Calculations on V2S5 [I4/mmm, #139] (under an applied pressure of 1.5 GPa) with MACE-MPA-0 (machine-learned potential) yield an enthalpy relative to the Cmmm structure of 196.8 meV/atom.

Calculations on NbW [Pm-3m, #221] (under an applied pressure of 12 GPa) with LDA (VWN) (remark: doubtful: it includes the strain energy of another functional's geometry) yield an enthalpy relative to the Cmmm structure of 12.83 meV/atom.

Calculations on CoCu [Pm-3m, #221] (under an applied pressure of 10 GPa) with GGA-PBE (remark: doubtful: it includes the strain energy of another functional's geometry) yield an enthalpy relative to the Cmmm structure of 76.69 meV/atom.